Formula & Case & Functional & Remark & QCC C_Q for In-115 [MHz] \\
\hline
amorphous 1:2:1 indium-gallium-zinc oxide & In atom (bonded to 6 O; 3.73 Å from the defect) at an O vacancy (charge +2; the missing O was bonded to 1 In and 2 Zn; nearest metals Zn at 2.0 Å, In at 2.0 Å, Zn at 2.1 Å, Ga at 3.5 Å and In at 3.7 Å) & LAK on r2SCAN geometries & such values missed their lab check, which had only other elements; a learned potential made the glass; includes a lasting rearrangement of the glass & -132 \\